First-principles data

With HSE06 + spin-orbit coupling, we obtain for negative charge carriers (e⁻) in BaLiSb [P6_3/mmc, no. 194] a maximum PF/τ at room temperature of 12 ×10¹⁰ W/(m K² s), a maximum PF/τ at 600 K of 35 ×10¹⁰ W/(m K² s) and a maximum PF/τ at 900 K of 63 ×10¹⁰ W/(m K² s). With r²SCAN+rVV10, we obtain for Cd2SeS [I-42d, no. 122] an averaged Cd self-IFC of 93 N/m, an averaged Se self-IFC of 121 N/m and an averaged S self-IFC of 126 N/m. Calculations on SnHgTl2Te4 [I-42m, no. 121] with HSE06 + spin-orbit coupling yield an undoped conductivity σ divided by scattering time τ at room temperature of 0.0012 ×10¹⁸ per Ω m s, an undoped conductivity σ divided by scattering time τ at 600 K of 0.12 ×10¹⁸ per Ω m s and an undoped conductivity σ divided by scattering time τ at 900 K of 0.74 ×10¹⁸ per Ω m s. With r²SCAN and PBEsol+U, we obtain for RuBiO4 [Cmcm, no. 63] a maximum polar-mode LO frequency ωLO of 840 1/cm. With r2SCAN, we obtain for Zn4SeS3 [R3m] (at 300 K) a percentage ratio of third-order to harmonic forces under classical thermal sampling of 21, a percent 4-phonon contribution to τ⁻¹ of heat-carrying phonons of 15 and a percentage of κ_lat carried by phonon coherences of 2. With r2SCAN, we obtain for chalcopyrite AlGaAs2 an ω_max of 377 1/cm, a zone-center wavenumber νLO of the highest longitudinal mode of 377 1/cm, a mean phonon frequency of 211 1/cm, a Debye temperature θD from the average phonon frequency of 405 K, a largest phonon band gap of 71 1/cm and a phonon zero-point energy EZP of 39.2 meV per atom. With HSE06 + spin-orbit coupling, we obtain for holes in Ca5Te4S [Immm] a maximum S²σ/τ at room temperature for abs(S) ≥ 100 μV/K of 2.6 ×10¹⁰ W/(m K² s) and a maximum S²σ/τ at 600 K for abs(S) ≥ 100 μV/K of 8.9 ×10¹⁰ W/(m K² s). Calculations on SrV2O6 [Pnma] (at 600 K) with r2SCAN yield a phonon frequency below which 50% of the heat is carried for a grain size of 100 nm of 91 1/cm and a phonon frequency below which 90% of the heat is carried for a grain size of 100 nm of 613 1/cm. With r²SCAN+U, we obtain for VIn2ScO6 [R3, no. 146] (for T = 600 K) a single-grain lattice thermal conductivity κl (a axis, 100 nm grain) of 2.7 W/mK, a phonon thermal conductivity in the b direction inside one 100 nm grain of 2.7 W/mK and an intragrain lattice thermal conductivity along c for a grain size of 100 nm of 2.6 W/mK. Calculations on MnCuLaSe3 [P2_1/m, no. 11] with r2SCAN yield an averaged La self-IFC of 102 N/m, an averaged Cu self-IFC of 61 N/m, an averaged Mn self-IFC of 50 N/m and an averaged Se self-IFC of 91 N/m. Calculations on the In 3d5/2 photoelectron line of fluorite-type In2Au with HSE06 yield a Fermi-level-referenced binding energy (BE) of 441.63 eV. With PBEsol, we obtain for Rh4YSi2 [Pnma, no. 62] a phonon energy at which the cumulative resistivity at 77 K reaches 50% of its total of 13 meV.